{"formula": "gas-phase dissociative electron attachment e⁻ + MnCp(CO)(OH2) → Mn(CO)(OH2) + Cp⁻", "xc": "ωB97M-V//ωB97X-D3(BJ)", "remark": "not checked against measurements; a ground state's spin is unsure; spin-contaminated", "thermochemical threshold at 0 K [eV]": 1.57}
{"formula": "gas-phase dissociative ionization e⁻ + Ge(hmds)(OH) → Ge(OH) + hmds⁺ (rearranged) + 2 e⁻", "case": "hmds: bis(trimethylsilyl)amido", "xc": "r2SCAN-D4//ωB97X-D3(BJ)", "remark": "not checked against measurements", "thermochemical threshold at 0 K [eV]": 9.50}
{"formula": "gas-phase dissociative electron attachment e⁻ + Te(NEt2)(OH) → Te(OH)⁻ + NEt2", "xc": "CCSD(T)//ωB97X-D3(BJ)", "remark": "not checked against measurements", "thermochemical threshold at 0 K [eV]": 0.23}
{"formula": "gas-phase dissociative electron attachment e⁻ + Sn(Me-amd)2 → Sn(Me-amd)⁻ (rearranged) + Me-amd", "case": "Me-amd: N,N'-dimethylacetamidinato", "xc": "B2GP-PLYP-D3(BJ)//ωB97X-D3(BJ)", "remark": "not checked against measurements; a ground state's spin is unsure", "thermochemical threshold at 0 K [eV]": 3.23}
{"formula": "the gas-phase dissociative electron attachment e⁻ + WCl5(NiPr2) → WCl4(NiPr2)⁻ + Cl", "xc": "ωB97M-V//ωB97X-D3(BJ)", "remark": "not checked against measurements; far from the other functionals", "thermochemical threshold at 0 K [eV]": -1.21}
{"formula": "gas-phase dissociative electron attachment e⁻ + ScCp2(SH) → ScCp(SH)⁻ + Cp", "xc": "ωB97M-V//ωB97X-D3(BJ)", "remark": "not checked against measurements; a ground state's spin is unsure", "thermochemical threshold at 0 K [eV]": 3.67}
{"formula": "gas-phase ion-pair formation e⁻ + GaCl3(NCMe) → GaCl2(NCMe)⁺ + Cl⁻ + e⁻", "case": "NCMe: acetonitrile", "xc": "CCSD(T)//ωB97X-D3(BJ)", "remark": "not checked against measurements", "thermochemical threshold at 0 K [eV]": 7.26}
{"formula": "the gas-phase dissociative electron attachment e⁻ + CoCl2(NHMe2) → CoCl(NHMe2) + Cl⁻", "xc": "CCSD(T)//ωB97X-D3(BJ)", "remark": "not checked against measurements", "thermochemical threshold at 0 K [eV]": 0.26}
{"formula": "gas-phase dissociative electron attachment e⁻ + MnCp(CO)2(PH3) → MnCp(CO)(PH3)⁻ + CO", "xc": "PBE0-D3(BJ)//ωB97X-D3(BJ)", "remark": "not checked against measurements; the double hybrid and the other functionals disagree", "thermochemical threshold at 0 K [eV]": 1.37}
{"formula": "gas-phase ion-pair formation e⁻ + V(O)Et3 → V(O)Et2⁻ (rearranged) + C2H5⁺ + e⁻", "xc": "PBE0-D3(BJ)//ωB97X-D3(BJ)", "remark": "not checked against measurements", "thermochemical threshold at 0 K [eV]": 8.96}
{"formula": "the gas-phase dissociative ionization e⁻ + SbMe2(tBu) → SbMe(tBu)⁺ + CH3 + 2 e⁻", "xc": "ωB97M-V//ωB97X-D3(BJ)", "remark": "not checked against measurements", "thermochemical threshold at 0 K [eV]": 9.70}
{"formula": "gas-phase electron-impact dissociative ionization e + LaCl3(CO) → LaCl2(CO)⁺ + Cl + 2e", "xc": "ωB97M-V//ωB97X-D3(BJ)", "remark": "not checked against measurements", "thermochemical threshold at 0 K [eV]": 11.19}
{"formula": "reaction WCl5(py)(g) + e⁻ → WCl4(py)(g) + Cl⁻(g)", "case": "py: pyridine", "xc": "ωB97M-V//ωB97X-D3(BJ)", "remark": "not checked against measurements", "thermochemical threshold at 0 K [eV]": -0.96}
{"formula": "the gas-phase dissociative ionization e⁻ + MoCl5(SMe) → MoCl5 + SMe⁺ (rearranged) + 2 e⁻", "xc": "PBE0-D3(BJ)//ωB97X-D3(BJ)", "remark": "not checked against measurements", "thermochemical threshold at 0 K [eV]": 8.85}
{"formula": "gas-phase dissociative electron attachment e⁻ + Ru(allyl)I(CO) → Ru(allyl)(CO) + I⁻", "xc": "CCSD(T)//ωB97X-D3(BJ)", "remark": "not checked against measurements; some of this molecule's thresholds have a large triples correction", "thermochemical threshold at 0 K [eV]": 0.08}
{"formula": "gas-phase dissociative ionization e⁻ + TiCl3(Me-amd) → TiCl2(Me-amd) + Cl⁺ + 2 e⁻", "case": "Me-amd: N,N'-dimethylacetamidinato", "xc": "r2SCAN-D4//ωB97X-D3(BJ)", "remark": "not checked against measurements", "thermochemical threshold at 0 K [eV]": 16.73}
{"formula": "gas-phase dissociative electron attachment e⁻ + VCl3(NEt2) → VCl2(NEt2)⁻ + Cl", "xc": "r2SCAN-D4//ωB97X-D3(BJ)", "remark": "not checked against measurements", "thermochemical threshold at 0 K [eV]": 2.19}
{"formula": "gas-phase dissociative ionization e⁻ + Si(GeH3)(NMe2)3 → Si(NMe2)3 + GeH3⁺ + 2 e⁻", "xc": "PBE0-D3(BJ)//ωB97X-D3(BJ)", "remark": "not checked against measurements", "thermochemical threshold at 0 K [eV]": 11.14}
{"formula": "gas-phase ion-pair formation e⁻ + Mn(OH)(hfac) → Mn(hfac)⁺ + OH⁻ + e⁻", "case": "hfac: hexafluoroacetylacetonato", "xc": "ωB97M-V//ωB97X-D3(BJ)", "remark": "not checked against measurements", "thermochemical threshold at 0 K [eV]": 9.67}
{"formula": "gas-phase dissociative electron attachment e⁻ + Ni(Me-amd)2 → Ni(Me-amd)⁻ (rearranged) + Me-amd", "case": "Me-amd: N,N'-dimethylacetamidinato", "xc": "PBE0-D3(BJ)//ωB97X-D3(BJ)", "remark": "not checked against measurements; lacks the spin-orbit correction", "thermochemical threshold at 0 K [eV]": 3.08}
{"formula": "gas-phase electron-impact dissociative ionization Ni(CO)(PF3) + e⁻ → CO⁺ + Ni(PF3) + 2e⁻", "xc": "CCSD(T)//ωB97X-D3(BJ)", "remark": "not checked against measurements; some of this molecule's thresholds have a large triples correction", "thermochemical threshold at 0 K [eV]": 15.84}
{"formula": "gas-phase ion-pair formation e⁻ + PdCl2(tmeda) → PdCl2⁻ + tmeda⁺ + e⁻", "case": "tmeda: tetramethylethylenediamine", "xc": "r2SCAN-D4//ωB97X-D3(BJ)", "remark": "not checked against measurements", "thermochemical threshold at 0 K [eV]": 6.06}
{"formula": "PH2(N(SiMe3)2) + e⁻ → PH2 + [N(SiMe3)2]⁺ (rearranged) + 2 e⁻, gas phase", "case": "hmds: bis(trimethylsilyl)amido", "xc": "r2SCAN-D4//ωB97X-D3(BJ)", "remark": "not checked against measurements", "thermochemical threshold at 0 K [eV]": 8.83}
{"formula": "gas-phase dissociative ionization e⁻ + Ga(OH)(Me-amd)2 → Ga(OH)(Me-amd) + Me-amd⁺ (rearranged) + 2 e⁻", "case": "Me-amd: N,N'-dimethylacetamidinato", "xc": "PBE0-D3(BJ)//ωB97X-D3(BJ)", "remark": "not checked against measurements", "thermochemical threshold at 0 K [eV]": 11.77}